compound, symmetry, case, theory, remark, result
rhombohedral Na2AgSbBr6, "R3, rhombohedral", "point defect V_Br[0] (site 1 of 2), periodic cell with 40 atoms", r2SCAN, -, M_tot per cell 1 Bohr magnetons; largest atomic spin magnetic moment 0.429 Bohr magnetons
rhombohedral Mn5O8, "R-3m, rhombohedral", "point defect P_O (3-fold site), 1 of 16 replaced", HSE06, -, M_tot per cell 37 Bohr magnetons; largest atomic spin magnetic moment 4.327 Bohr magnetons
scheelite-type ZrGeO4, -, "point defect B_Ge, 1 of 8 replaced", TASK, -, M_tot per cell 1.002 Bohr magnetons; largest atomic spin magnetic moment 0.201 Bohr magnetons
monoclinic Sn4S6SeTe, "Cm, monoclinic", "point defect In_Sn (next to 5 S and 1 Te), 1 of 8 replaced", r2SCAN, -, M_tot per cell 1 Bohr magnetons; largest atomic spin magnetic moment 0.410 Bohr magnetons
NaPS3, P21/m, "As substituting for S (site 3 of 5), 1 in 24", LDA, -, M_tot per cell 1 Bohr magnetons; largest atomic spin magnetic moment 0.287 Bohr magnetons
triclinic FePO4, "P-1, triclinic", "point defect V_O[0] (site 1 of 4), periodic cell with 36 atoms", r2SCAN, -, M_tot per cell 0.000 Bohr magnetons; largest atomic spin magnetic moment 3.984 Bohr magnetons
monoclinic Ca2ScBiO6, "P21/c, monoclinic", "point defect Sn_Bi, 1 of 4 replaced", LDA, -, M_tot per cell 0.999 Bohr magnetons; largest atomic spin magnetic moment 0.150 Bohr magnetons
hexagonal KAuTe, "P63/mmc, hexagonal", "point defect As_Te, 1 of 8 replaced", HSE06, doubtful, M_tot per cell 0.000 Bohr magnetons; largest atomic spin magnetic moment 0.000 Bohr magnetons
tetragonal Cs2SnCl3Br, "I4mm, tetragonal", "point defect In_Sn, 1 of 5 replaced", HSE06, -, M_tot per cell 1 Bohr magnetons; largest atomic spin magnetic moment 0.362 Bohr magnetons
monoclinic Ti2VO5, "C2/c, monoclinic", "point defect Vac_O[0] (next to 3 Ti and 1 V), periodic cell with 32 atoms", r2SCAN, -, M_tot per cell 12 Bohr magnetons; largest atomic spin magnetic moment 2.013 Bohr magnetons
Ca2PbBr6, -, "point defect S_Br (next to 1 Ca and 2 Pb) in a sheet, 1 of 18 replaced", PBEsol, -, M_tot per cell 1 Bohr magnetons; largest atomic spin magnetic moment 0.323 Bohr magnetons
tetragonal Pb3SnSe2Te2, "P4mm, tetragonal", "point defect V_Te[0] (next to 6 Pb), periodic cell with 32 atoms", r2SCAN+rVV10, doubtful, M_tot per cell 0.118 Bohr magnetons; largest atomic spin magnetic moment 0.018 Bohr magnetons
Fe2Pd9Ni, P4/mmm, "neutral Fe vacancy, 48-atom cell", PBEsol, doubtful, M_tot per cell 36.23 Bohr magnetons
rhombohedral Nb2WCo8Al, "R3m, rhombohedral", "point defect Mo_W, 1 of 4 replaced", PBEsol, doubtful, M_tot per cell 3.346 Bohr magnetons
hexagonal Ca4Mg3H14, "P-62m, hexagonal", "point defect V_H[0] (12-fold site), periodic cell with 63 atoms", r2SCAN, -, M_tot per cell 0.999 Bohr magnetons; largest atomic spin magnetic moment 0.059 Bohr magnetons
monoclinic MgZn2O3, "P21/m, monoclinic", "point defect Li_Zn (site 2 of 2), 1 of 8 replaced", PBEsol, "doubtful: the moment doesn't fit the electron count, so bands are partly filled on this k-mesh", M_tot per cell 0.754 Bohr magnetons; largest atomic spin magnetic moment 0.076 Bohr magnetons
trigonal ordered Ga0.75Al0.25Se, "P3m1, trigonal", "point defect As_Se (site 5 of 8), 1 of 24 replaced", HSE06+D3(BJ), doubtful, M_tot per cell 1 Bohr magnetons
orthorhombic CaZrO3, -, "point defect Ru_Zr, 1 of 8 replaced", r2SCAN, -, M_tot per cell 2 Bohr magnetons; largest atomic spin magnetic moment 1.275 Bohr magnetons
rhombohedral NiCO3, "R-3c, rhombohedral", "point defect O_i[0], periodic cell with 40 atoms", r2SCAN, not the ground state, M_tot per cell 16 Bohr magnetons; largest atomic spin magnetic moment 1.711 Bohr magnetons
karrooite (MgTi2O5), "Cmcm, orthorhombic", "point defect C_O (next to 2 Mg and 2 Ti), 1 of 30 replaced", optB88-vdW, -, M_tot per cell 2 Bohr magnetons; largest atomic spin magnetic moment 1.371 Bohr magnetons
HfWO5, Cc, "Nb substituting for W, 1 in 4", PBEsol, -, M_tot per cell 1 Bohr magnetons; largest atomic spin magnetic moment 0.264 Bohr magnetons
K2NiF4-type Sr2TiO4, -, "point defect Ru_Ti, 1 of 5 replaced", r2SCAN+rVV10, -, M_tot per cell 2 Bohr magnetons; largest atomic spin magnetic moment 1.461 Bohr magnetons
cubic perovskite SrFeO3, Pm-3m, "neutral Fe vacancy, 35-atom cell", HISS, -, M_tot per cell 20 Bohr magnetons; largest atomic spin magnetic moment 3.236 Bohr magnetons
monoclinic CsKNiC4N4, "C2/c, monoclinic", "point defect V_K[0], periodic cell with 44 atoms", HSE06, -, M_tot per cell 1 Bohr magnetons
orthorhombic MgY2O4, "Imma, orthorhombic", "point defect Hf_Y (6-fold site), 1 of 8 replaced", PBEsol, doubtful, M_tot per cell 0.118 Bohr magnetons; largest atomic spin magnetic moment 0.014 Bohr magnetons
CuAlTe2, I-42d, "Ni substituting for Cu, 1 in 8", PBEsol, "doubtful: the moment doesn't fit the electron count, so bands are partly filled on this k-mesh", M_tot per cell 0.822 Bohr magnetons; largest atomic spin magnetic moment 0.482 Bohr magnetons
wolframite-type ScTaO4, -, "point defect In_Ta, 1 of 8 replaced", MGGAC, -, M_tot per cell 2.004 Bohr magnetons; largest atomic spin magnetic moment 0.695 Bohr magnetons
wolframite NiWO4, -, "point defect As_W, 12.5% As-doped", r2SCAN+rVV10, not the ground state, M_tot per cell 17 Bohr magnetons; largest atomic spin magnetic moment 1.742 Bohr magnetons
zinc-blende HgSe, F-43m, "Sn substituting for Se, 25% Sn", rev-vdW-DF2, doubtful, M_tot per cell 0.461 Bohr magnetons; largest atomic spin magnetic moment 0.117 Bohr magnetons
cubic Rb2ReBr6, "Fm-3m, cubic", "point defect Re_i[0], periodic cell with 36 atoms", TASK, not the ground state, M_tot per cell 9.004 Bohr magnetons; largest atomic spin magnetic moment 2.797 Bohr magnetons
CuO, P42/mmc, "Mo substituting for Cu, 1 in 16", r2SCAN+rVV10, "doubtful: the cells may be in different spin or electronic states, so their differences needn't come from the stated change", M_tot per cell 2.254 Bohr magnetons
triclinic KMgCuS2, "P-1, triclinic", "point defect As_S, 1 of 12 replaced", r2SCAN+D3(BJ), -, M_tot per cell 1 Bohr magnetons; largest atomic spin magnetic moment 0.214 Bohr magnetons